| Crystal | Case | Method | Remark | Result |
|---|---|---|---|---|
| In vacancy near the interface of HfO₂ on In-terminated InAs(001) | 3.5 Å into the InAs from interface 2, the lower cation-terminated (001) face of InAs against HfO2, at a site bonded to 4 As | HSE | one site in one model; one charge is only metastable; a nearby site is lower; a lower state of another sort isn't counted; not converged with the cell's size; this method missed its lab check | ε(-1/-3) − E_VBM, InAs 0.73 eV; CTL (-1/-3) depth below the InAs CBM -0.49 eV; E(-1/-3) − EV, with EV of amorphous HfO₂ 2.85 eV; trap depth below the conduction band of amorphous HfO₂, -1/-3 transition 2.70 eV |
| an O vacancy near the interface of Al2O3 on In-terminated InAs(001) | 4.5 Å into the amorphous Al2O3 from interface 2, the lower cation-terminated (001) face of InAs against Al2O3, at a site bonded to 3 Al | TASK | one site in one model; a metastable level in HSE06; the same calculation in HSE06 missed its lab check | ε(+1/0) − E_VBM, InAs 0.46 eV |